{"formula": "monoclinic AlCo3Pt2", "sg": "P2/m, No. 10", "case": "lattice parameters set to FeCo3Pt2 values", "xc": "DFT-PBEsol", "lowest optical phonon at the zone centre (negative if imaginary) [cm⁻¹]": 65.34}
{"formula": "Ba3MgO4", "sg": "Pm-3m", "xc": "DFT (LDA)", "remark": "doubtful: it includes the strain energy of another functional's geometry", "energy of mixing from MgO and BaO in the Fm-3m structure [meV/atom]": 378.6}
{"formula": "RbOsF6", "sg": "R-3", "case": "on the lattice of KOsF6", "xc": "AM05", "largest spin moment on one atom [μB]": 2.163}
{"formula": "ZrIr2Ga", "sg": "I4/mmm", "xc": "DFT-PBEsol", "lowest optical phonon at the zone centre (negative if imaginary) [cm⁻¹]": 123.0, "resistivity from phonons at 300 K (in the basal plane) [μΩ cm]": 36.95, "resistivity from phonons at 300 K (along c) [μΩ cm]": 4.136, "electron-phonon coupling constant λ": 0.237, "electrons' mean free path at 300 K [nm]": 14.46}
{"formula": "TlNaTeBr4Cl2", "sg": "C2", "case": "on the lattice of KNaTeBr4Cl2", "xc": "HSE12", "computed smallest direct gap [eV]": 3.394}
{"formula": "orthorhombic MgCd2ZnSTe3", "sg": "Amm2, No. 38", "xc": "r2SCAN+rVV10", "computed smallest direct gap [eV]": 0.736}
{"formula": "monoclinic SrCaPb2TeSeS2", "sg": "Pm, No. 6", "xc": "DFT-r2SCAN", "hole mass (harmonic mean over directions) [m_e]": 0.406, "highest zone-centre vibration of the computed cell [cm⁻¹]": 214.4, "energy of mixing from SrCaPb2TeS3 and SrCaPb2TeSe3 in the Pm structure [meV/atom]": -9.064}
{"formula": "tetragonal Hf2Au3", "sg": "P4/nmm, No. 129", "case": "lattice parameters set to Ti2Au3 values", "xc": "DFT-PBEsol", "lowest optical phonon at the zone centre (negative if imaginary) [cm⁻¹]": 53.80}
{"formula": "Ba4Zn", "sg": "I4/m", "xc": "HSEsol", "volume [Å³ per atom]": 49.2}
{"formula": "rhombohedral Al7P5As2", "sg": "R3m, No. 160", "xc": "DFT-HSE06", "computed band gap [eV]": 1.93}
{"formula": "tetragonal titanium digermanide (TiGe2)", "sg": "I4/mmm, No. 139", "case": "lattice parameters set to WGe2 values", "xc": "SOGGA11", "lowest optical phonon at the zone centre (negative if imaginary) [cm⁻¹]": 148.7}
{"formula": "Y2HfN3", "sg": "I4/mmm", "xc": "DFT-PBEsol", "volume [Å³ per atom]": 13.2}
{"formula": "orthorhombic Mg2AsN3", "sg": "Cmc2_1, No. 36", "case": "lattice parameters set to Mg2SbN3 values", "xc": "DFT-HSE06", "computed band gap [eV]": 3.20}
{"formula": "Pb2Ca2IBr7", "sg": "Cm", "xc": "r2SCAN+D3(BJ)", "mean distance from the Pb site to its 6 nearest neighbours [Å]": 3.051}
{"formula": "orthorhombic InGaNAs", "sg": "Pmn2_1, No. 31", "xc": "optPBE-vdW", "volume [Å³ per atom]": 19.7}
{"formula": "monoclinic Cu2CdSnSTe3", "sg": "Cm, No. 8", "case": "at a pressure of 1.5 GPa", "xc": "DFT (LDA)", "density of states within about 0.2 eV of the Fermi level [states/eV per atom]": 0.061}